compound & system & method & remark & result \\
\hline
gas-phase ligand exchange between MoO$_2$F$_2$ and SiH$_2$Cl$_2$ to form MoO$_2$ClF and SiH$_2$ClF & - & ωB97X-D3(BJ) & - & activation entropy at 298 K and 1 bar relative to the separated reactants on the singlet surface -170.7 J/(mol K); ΔZPE‡ (singlet, relative to separated reactants) 3.5 kJ/mol \\
gas-phase addition of NH$_3$ to WO$_2$Cl$_2$ to form WO(NH$_2$)(OH)Cl$_2$ & - & ωB97X-D3(BJ) & - & activation entropy at 298 K and 1 bar relative to the separated reactants on the singlet surface -149.9 J/(mol K); ΔZPE‡ (singlet, relative to separated reactants) -1.9 kJ/mol \\
gas-phase reaction MoOF4 + SiH3NHSiH3 → MoO(N(SiH3)2)F3 + HF & second reactant: a molecular model of an imide bridge; surface modeled: silicon nitride & ωB97X-D3(BJ) (ωB97X-V for some structures) & - & activation entropy at 298 K and 1 bar relative to the separated reactants on the singlet surface -193.1 J/(mol K); ΔZPE‡ (singlet, relative to separated reactants) -4.3 kJ/mol \\
the gas-phase ligand exchange MoH2Cp2 + AlI3 → MoHCp2I + AlHI2 & - & ωB97X-D3(BJ) & - & activation entropy at 298 K and 1 bar relative to the separated reactants on the singlet surface -186.1 J/(mol K); ΔZPE‡ (singlet, relative to separated reactants) 1.5 kJ/mol \\
gas-phase reaction Si(CH3)3(N(CH3)2) + SiH(OSiH3)3 → SiH(CH3)3 + Si(OSiH3)3(N(CH3)2) & second reactant: a molecular model of a hydride; surface modeled: silica & ωB97X-D3(BJ) & - & activation entropy at 298 K and 1 bar relative to the separated reactants on the singlet surface -239.9 J/(mol K); ΔZPE‡ (singlet, relative to separated reactants) 11.0 kJ/mol \\
gas-phase reaction Hf(CH3O)3Cp + SiH3NHSiH3 → Hf(N(SiH3)2)(CH3O)3 + CpH & second reactant: a molecular model of an imide bridge; surface modeled: silicon nitride & ωB97X-D3(BJ) & - & activation entropy at 298 K and 1 bar relative to the separated reactants on the singlet surface -211.6 J/(mol K); ΔZPE‡ (singlet, relative to separated reactants) -7.8 kJ/mol \\
gas-phase reaction C6H5NH2 + Si(O)(OSiH3)2 → Si(OH)(OSiH3)2(NHC6H5) & second reactant: a molecular model of a silanone, which is an Si=O; surface modeled: silica & ωB97X-D3(BJ) & - & activation entropy at 298 K and 1 bar relative to the separated reactants on the singlet surface -198.2 J/(mol K); ΔZPE‡ (singlet, relative to separated reactants) -1.3 kJ/mol \\
the gas-phase abstraction Ru(C6H6)(chd) + Cl → Ru(cyclo[CH2CHCHCHCHCH])(C6H6) + HCl & chd: 1,3-cyclohexadiene & ωB97X-D3(BJ) & - & S(TS) − S(separated reactants) at 298 K and 1 bar on the doublet spin surface -130.3 J/(mol K); ZPE(TS) − ΣZPE(isolated reactants) for the doublet path -14.9 kJ/mol \\
gas-phase ligand exchange between GeH$_4$ and SiH$_3$N(CH$_3$)$_2$ to form GeH$_3$N(CH$_3$)$_2$ and SiH$_4$ & - & ωB97X-D3(BJ) & - & activation entropy at 298 K and 1 bar relative to the separated reactants on the singlet surface -162.0 J/(mol K); ΔZPE‡ (singlet, relative to separated reactants) 6.7 kJ/mol \\
gas-phase abstraction MoH2Cp2 + O → MoHCp2 + OH & - & ωB97X-D3(BJ) & - & transition-state entropy relative to the separated reactants at 298 K and 1 bar for the triplet pathway -103.8 J/(mol K); zero-point correction to the triplet barrier height measured from the separated reactants -2.8 kJ/mol \\
reaction of NbF$_5$ with CH$_3$OH to form Nb(CH$_3$O)F$_4$ and HF in the gas phase & - & ωB97X-D3(BJ) & - & activation entropy at 298 K and 1 bar relative to the separated reactants on the singlet surface -154.6 J/(mol K); ΔZPE‡ (singlet, relative to separated reactants) -3.1 kJ/mol \\
gas-phase oxidative addition MoCp(CO)(NO) + SiH2Cl2 → Mo(SiH2Cl)CpCl(CO)(NO) & - & ωB97X-D3(BJ) (ωB97X-V for some structures) & - & activation entropy at 298 K and 1 bar relative to the separated reactants on the singlet surface -193.5 J/(mol K); ΔZPE‡ (singlet, relative to separated reactants) 4.9 kJ/mol \\
vapor-phase conversion of SiHCl$_3$ and CF$_3$ into SiCl$_3$ and CHF$_3$ by an abstraction mechanism & - & ωB97X-D3(BJ) & - & S(TS) − S(separated reactants) at 298 K and 1 bar on the doublet spin surface -137.6 J/(mol K); ZPE(TS) − ΣZPE(isolated reactants) for the doublet path -7.7 kJ/mol \\
the gas-phase protolysis TaF5 + HN(CH3)2 → Ta(N(CH3)2)F4 + HF & - & ωB97X-D3(BJ) & - & activation entropy at 298 K and 1 bar relative to the separated reactants on the singlet surface -148.6 J/(mol K); ΔZPE‡ (singlet, relative to separated reactants) -2.8 kJ/mol \\
gas-phase abstraction Rh(cod)Cp + OH → Rh(cyclo[CH2CH2CHCHCH2CHCHCH])Cp + H2O & cod: 1,5-cyclooctadiene & ωB97X-D3(BJ) & - & S(TS) − S(separated reactants) at 298 K and 1 bar on the doublet spin surface -145.0 J/(mol K); ZPE(TS) − ΣZPE(isolated reactants) for the doublet path -4.7 kJ/mol \\
gas-phase conversion of SiH(CH$_3$)$_3$ to CH$_3$Si(CH$_3$)$_2$SiH$_3$ via silylation by Si$_2$H$_6$ with release of SiH$_4$ & - & ωB97X-D3(BJ) & - & activation entropy at 298 K and 1 bar relative to the separated reactants on the singlet surface -168.1 J/(mol K); ΔZPE‡ (singlet, relative to separated reactants) 8.2 kJ/mol \\
gas-phase reaction MoH2Cp2 + Si(OH)(NH2)3 → MoH(OSi(NH2)3)Cp2 + H2 & second reactant: a molecular model of a silanol on nitride; surface modeled: silicon nitride & ωB97X-D3(BJ) & - & activation entropy at 298 K and 1 bar relative to the separated reactants on the singlet surface -177.9 J/(mol K); ΔZPE‡ (singlet, relative to separated reactants) -9.2 kJ/mol \\
the gas-phase reaction Al(CH3CH(CH3)O)(CH3)2 + Si(OCH3)(OSiH3)3 → Al(CH3CH(CH3)O)(CH3O)(CH3) + Si(CH3)(OSiH3)3 & second reactant: a molecular model of a methoxy group; surface modeled: silica & ωB97X-D3(BJ) & - & activation entropy at 298 K and 1 bar relative to the separated reactants on the singlet surface -280.8 J/(mol K); ΔZPE‡ (singlet, relative to separated reactants) 12.4 kJ/mol \\
gas-phase protolysis CoCp(CO)2 + HCOOH → Co(HCOO)(CO)2 + CpH & - & ωB97X-D3(BJ) & - & transition-state entropy relative to the separated reactants at 298 K and 1 bar for the triplet pathway -143.1 J/(mol K); zero-point correction to the triplet barrier height measured from the separated reactants -19.4 kJ/mol \\
gas-phase reaction Si(CH3)3(NHSi(CH3)3) + Si(OH)(OSiH3)3 → Si(OH)(CH3)3 + Si(CH3)3(NHSi(OSiH3)3) & second reactant: a molecular model of a lone silanol; surface modeled: silica & ωB97X-D3(BJ) & - & activation entropy at 298 K and 1 bar relative to the separated reactants on the singlet surface -279.5 J/(mol K); ΔZPE‡ (singlet, relative to separated reactants) 17.8 kJ/mol \\
the gas-phase reaction HfI4 + Si(OH)(CH3)(OSiH3)2 → Hf(OSi(CH3)(OSiH3)2)I3 + HI & second reactant: a molecular model of a silanol beside a methyl; surface modeled: a low-k organosilicate & ωB97X-D3(BJ) & another of the model's groups binds in the highest saddle, which may lie too low & activation entropy at 298 K and 1 bar relative to the separated reactants on the singlet surface -209.8 J/(mol K); ΔZPE‡ (singlet, relative to separated reactants) -8.7 kJ/mol \\
the gas-phase reaction Mo(CO)5 + SiH3NHSiH3 → MoH(N(SiH3)2)(CO)5 & second reactant: a molecular model of an imide bridge; surface modeled: silicon nitride & ωB97X-D3(BJ) & - & activation entropy at 298 K and 1 bar relative to the separated reactants on the singlet surface -189.0 J/(mol K); ΔZPE‡ (singlet, relative to separated reactants) -8.1 kJ/mol \\
the gas-phase silylation Pt(CH3)3Cp + Si2H6 → Pt(SiH3)(CH3)2Cp + SiH3CH3 & - & ωB97X-D3(BJ) & - & activation entropy at 298 K and 1 bar relative to the separated reactants on the singlet surface -206.7 J/(mol K); ΔZPE‡ (singlet, relative to separated reactants) 8.0 kJ/mol \\
gas-phase reaction HfCp2Cl2 + Si(OH)2(OSiH3)2 → Hf(OSi(OH)(OSiH3)2)Cp2Cl + HCl & second reactant: a molecular model of a geminal silanol; surface modeled: silica & ωB97X-D3(BJ) & - & activation entropy at 298 K and 1 bar relative to the separated reactants on the singlet surface -233.7 J/(mol K); ΔZPE‡ (singlet, relative to separated reactants) -1.5 kJ/mol \\
reaction of SiCl$_4$ with HCOOH to form SiCl$_3$OCHO and HCl in the gas phase & - & ωB97X-D3(BJ) & - & activation entropy at 298 K and 1 bar relative to the separated reactants on the singlet surface -166.6 J/(mol K); ΔZPE‡ (singlet, relative to separated reactants) -3.9 kJ/mol \\
formation of Ru(SiH$_2$Cl)(dmbd)Cl(CO)$_2$ by gas-phase oxidative addition of SiH$_2$Cl$_2$ to Ru(dmbd)(CO)$_2$ & dmbd: 2,3-dimethylbutadiene & ωB97X-D3(BJ) & - & activation entropy at 298 K and 1 bar relative to the separated reactants on the singlet surface -199.7 J/(mol K); ΔZPE‡ (singlet, relative to separated reactants) 4.7 kJ/mol \\
gas-phase ligand exchange between ReCl$_5$ and Si$_2$H$_6$ to form ReHCl$_4$ and SiH$_3$SiH$_2$Cl & - & ωB97X-D3(BJ) & - & transition-state entropy relative to the separated reactants at 298 K and 1 bar for the triplet pathway -158.9 J/(mol K); zero-point correction to the triplet barrier height measured from the separated reactants 6.0 kJ/mol \\
gas-phase conversion of HfCl$_4$ to Hf(SiH$_3$)Cl$_3$ via silylation by Si$_2$H$_6$ with release of SiH$_3$Cl & - & ωB97X-D3(BJ) & - & activation entropy at 298 K and 1 bar relative to the separated reactants on the singlet surface -164.3 J/(mol K); ΔZPE‡ (singlet, relative to separated reactants) 6.7 kJ/mol \\
gas-phase silyl group transfer between TiI4 and Si2H6 producing Ti(SiH3)I3 and SiH3I & - & ωB97X-D3(BJ) & - & activation entropy at 298 K and 1 bar relative to the separated reactants on the singlet surface -167.9 J/(mol K); ΔZPE‡ (singlet, relative to separated reactants) 5.9 kJ/mol \\
gas-phase reaction MoCl5 + HOSiH2OSiH2OH → Mo(OSiH2OSiH2OH)Cl4 + HCl & second reactant: a molecular model of a pair of neighbouring silanols; surface modeled: silica & ωB97X-D3(BJ) & - & S(TS) − S(separated reactants) at 298 K and 1 bar on the doublet spin surface -205.0 J/(mol K); ZPE(TS) − ΣZPE(isolated reactants) for the doublet path -8.8 kJ/mol \\
gas-phase ligand exchange between GeCl$_4$ and Al(C$_2$H$_5$)$_3$ to form GeCl$_3$CH$_2$CH$_3$ and Al(C$_2$H$_5$)$_2$Cl & - & ωB97X-D3(BJ) & - & activation entropy at 298 K and 1 bar relative to the separated reactants on the singlet surface -194.3 J/(mol K); ΔZPE‡ (singlet, relative to separated reactants) 8.3 kJ/mol \\
gas-phase ligand exchange Mo(N(CH3)2)4 + SiH2Cl2 → Mo(N(CH3)2)3Cl + SiH2ClN(CH3)2 & - & ωB97X-D3(BJ) & - & activation entropy at 298 K and 1 bar relative to the separated reactants on the singlet surface -192.2 J/(mol K); ΔZPE‡ (singlet, relative to separated reactants) 8.7 kJ/mol \\